First-principles data

compound & space group & functional & remark & result \\
\hline
In3Al5P6As2 & R3m, No. 160 & PBEsol & - & hole mass (harmonic mean over directions) 0.269 m_e; shear modulus (Hill average) 37.94 GPa; Young's modulus (Hill average) 97.36 GPa; elastic constant C11 132.1 GPa; elastic constant C12 49.01 GPa \\
Al6PSb5 & Pmm2, No. 25 & r²SCAN & - & hole mass (harmonic mean over directions) 0.285 m_e \\
TlGaCl3F3 & P1 & BLYP & doubtful & hole mass (harmonic mean over directions) 1.209 m_e \\
LiScC & F-43m, No. 216 & LDA & - & hole mass (harmonic mean over directions) 0.920 m_e; shear modulus (Hill average) 70.52 GPa; Young's modulus (Hill average) 176.9 GPa; elastic constant C11 273.6 GPa; elastic constant C12 43.10 GPa \\
K2SrSiO4 & I-42m, No. 121 & PBEsol & doubtful & hole mass (harmonic mean over directions) 2.585 m_e \\
Zn2GaBiO6 & R3 & LMBJ & - & hole mass (harmonic mean over directions) 2.336 m_e \\
RbBrCl2 & R-3m, No. 166 & LDA & - & hole mass (harmonic mean over directions) 1.442 m_e; shear modulus (Hill average) 9.13 GPa; Young's modulus (Hill average) 23.82 GPa; elastic constant C11 34.47 GPa; elastic constant C12 15.68 GPa \\
Ca2Y2AgAuSe2Te4 & Amm2, No. 38 & r²SCAN & - & hole mass (harmonic mean over directions) 0.431 m_e \\
In2Ga3AlP6 & Pmm2 & PBEsol & - & hole mass (harmonic mean over directions) 0.350 m_e; shear modulus (Hill average) 43.18 GPa; Young's modulus (Hill average) 109.4 GPa; Poisson's ratio (Hill average) 0.267; Vickers hardness (empirical estimate) 6.520 GPa \\
Mg2ZnCdS4 & I-4, No. 82 & r²SCAN & - & hole mass (harmonic mean over directions) 0.577 m_e \\
CaAlAsO & P63mc, No. 186 & MS-PBEl & - & hole mass (harmonic mean over directions) 0.340 m_e \\
MgAg2SiS4 & I-4, No. 82 & LDA & - & hole mass (harmonic mean over directions) 1.081 m_e \\